- calcium dichloride (space group R-3m, no. 166), freestanding sheet, 5 layers: HSE06@PBE IP 8.84 eV
- W4Mo (space group C2/m), (100) surface, 6.4 Å film: EAM (force field) surface energy 3.10 J m⁻²
- rutile CrO2 (space group P42/mnm), neutral Cr vacancy, 24-atom cell: r²SCAN density of electronic states g(E) within roughly 0.4 eV on either side of the Fermi level 0.332 states/eV per atom, degree of spin polarisation around E_F 99.92 %, total spin magnetic moment of the cell 10 Bohr magnetons, highest spin moment of any atom 2.150 Bohr magnetons
- In2AlGaO6 (space group Cm, no. 8): MACE-MPA-0 (machine-learned potential) formation enthalpy -2.04 eV per atom
- 2H-zinc monoselenide, (10-10) face, 14.0 Å film: PBE surface energy 0.28 J m⁻² [measured: ZnSe (F-43m): surface energy 0.6 J/m² ((110) face, fracture energy, fracture experiments)]
- TiTaSiGe (space group Pmmn, no. 59), (100) face, 5.4 Å film: PBE surface energy 1.87 J m⁻²
- ZrTi5N6 (space group C2/m, no. 12): PBEsol formation enthalpy -1.92 eV per atom
- orthorhombic Ag3Sn, neutral tin-on-silver antisite (SnAg) (site 1 of 2), 32-atom cell, Ag-rich: PBE (remark: doubtful) ΔE_f 0.72 eV